Within SevenNet-l3i5 (machine-learned potential), vacancy-ordered double perovskite Cs2WCl6 (space group Fm-3m) is found to have an energy of formation of -1.47 eV/atom. When Cs2WCl6 (Fm-3m) is measured, the formation enthalpy is -1446 kJ/mol (298 K, combustion calorimetry).
Within r²SCAN, SiGe (space group I-4m2) is found to have a volume of 21.4 Å³/atom.
BaH2GeO4 (space group I-42d) (at 6 GPa) was studied in CHGNet 0.3.0 (machine-learned potential), where its volume equals 12.1 Å³/atom.
Within PBE, CSi7 (space group Cm) (-1.5% biaxial strain in the (001) plane) is found to have a density of states within about 0.2 eV of the Fermi level of 0.053 states/eV per atom.
8H-SiC (uniaxial [11-20] strain of +1.5%) was studied in optB88-vdW, where its hole mass (harmonic mean over directions) equals 0.578 m_e. Experimentally, unstrained SiC (4H, P63mc) has a hole mass of 1 m_e (density-of-states).
Within PBE, RhCu (space group P-6m2) is found to have a volume of 13.3 Å³/atom.
SrHfSe3 (space group Pm-3m, No. 221) was studied in MACE-MPA-0 (machine-learned potential), where its volume equals 28.0 Å³/atom.
K2ZnO2 (space group Immm, No. 71) was studied in MACE-MPA-0 (machine-learned potential), where its volume equals 18.2 Å³/atom.
double perovskite Cs2AgInF6 (space group Fm-3m) was studied in PBEsol, where its density equals 5.465 g/cm³, its mean distance to the nearest neighbour equals 2.345 Å, its lattice constant a equals 9.013 Å and its mean distance from the F site to its 2 nearest neighbours equals 2.253 Å.
ZrSiC2 (space group P3m1) was studied in LAK, where its mean electron mass equals 0.56 m_e.
Pd2Co3 (space group I4/mmm, No. 139) was studied in SevenNet-0 (machine-learned potential), where its volume equals 12.8 Å³/atom.
AlB5As6 (space group P-62m, No. 189) was studied in PBE+D3(BJ), where its density equals 3.936 g/cm³, its mean distance to the nearest neighbour equals 1.994 Å, its lattice constant a equals 6.062 Å, its lattice constant c equals 7.034 Å and its mean distance from the As site to its first shell of neighbours equals 1.977 Å.
BaSrTi2O6 (space group Fm-3m) was studied in WC, where its calculated band gap equals 1.77 eV. In the lab, Ba0.5Sr0.5TiO3 (alloy, Pm-3m) shows an optical gap of 3.2 eV (film, spin-coated at 8000 rpm on Si, annealed at 850 C, Tauc plot from reflectance).
TiReSe4 (space group P-6m2, No. 187) was studied in LAK (remark: doubtful: it includes the strain energy of another functional's geometry), where its energy of formation equals -0.55 eV/atom.
Within r²SCAN+D3(BJ), Ca5Ge3H (space group I4/mcm, No. 140) (under +6.75% shear between [100] and [001]) is found to have an energy relative to the unstrained cell of 11.45 meV/atom and a shear stress of 2.392 GPa.
Within PBE, TaVS5 (space group I4mm, No. 107) is found to have an energy of formation of -0.42 eV/atom.
Within PBE, Na2KS3 (space group Amm2, No. 38) (+2.25% [100] uniaxial strain, lateral dimensions fixed) is found to have a mean electron mass of 0.53 m_e.
Hf2ZrTiO8 (space group P-42m, No. 111) (ε_biax = +1.5% in the (001) plane) was studied in PBEsol, where its lattice constant a equals 5.113 Å, its lattice constant c equals 4.992 Å, its density equals 7.941 g/cm³, its mean distance to the nearest neighbour equals 1.992 Å, its shortest distance from Zr to its first shell of neighbours equals 2.075 Å and its longest distance from Zr to its first shell of neighbours equals 2.378 Å.
Ba2CuSe3 (space group P-6, No. 174) was studied in PW91, where its net moment equals 0.09 μB/atom.
D022 TaGa3 (ε_biax = +1% in the (001) plane) was studied in MS2, where its density of states within about 0.2 eV of the Fermi level equals 0.200 states/eV per atom.
Within PBE, Sr2RuBiO6 (space group P4/mmm, No. 123) (remark: doubtful) is found to have a largest spin moment on one atom of 1.842 μB.
Fe5Co4Pd (space group P4/m, No. 83) (uniaxial [110] strain of -2.4%) was studied in EAM (force field), where its energy relative to the unstrained cell equals 2.244 meV/atom and its uniaxial stress, positive in tension equals -2.543 GPa.
Within PBE+D3(BJ), InGaTe2 (space group P63mc, No. 186) is found to have a volume of 32.3 Å³/atom.
Within HSE06@PBE, Ba3WO6 (space group Fm-3m, No. 225) is found to have a calculated smallest direct gap of 4.368 eV.
GeY2S4 (space group I-4m2, No. 119) was studied in LDA (remark: doubtful: it includes the strain energy of another functional's geometry), where its energy of formation equals -1.62 eV/atom.
Within PBEsol, Bi2Te3 (space group R-3m, No. 166) (ε_biax = -2.25% in the (0001) plane) is found to have a hole mass (harmonic mean over directions) of 0.060 m_e. Experimentally, unstrained Bi2Te3 (R-3m) has a hole mass of 0.21 m_e (300 K).
Ge3C5 (space group Cm) was studied in optB88-vdW, where its calculated smallest direct gap equals 0.341 eV.
Ge3SiO8 (space group Cmmm, No. 65) (ε_biax = +1.5% in the (001) plane) was studied in r²SCAN, where its hole mass (harmonic mean over directions) equals 1.336 m_e, its energy relative to the unstrained cell equals 5.001 meV/atom and its mean in-plane stress, positive in tension equals 6.171 GPa.
YCd4SbO4 (space group P4/mmm, No. 123) was studied in PBE, where its elastic constant C44 equals 29.63 GPa.
Within PBE+D3(BJ), SiPCl (space group Ima2, No. 46) is found to have a hole mass (harmonic mean over directions) of 1.062 m_e.
Hg5S4Te (space group I-4m2, No. 119) (ε_biax = +3% in the (100) plane) was studied in r²SCAN, where its volume equals 28.7 Å³/atom.
Zr2N2S (space group P63/mmc, No. 194) was studied in PBE (remark: doubtful), where its energy of formation equals -1.74 eV/atom.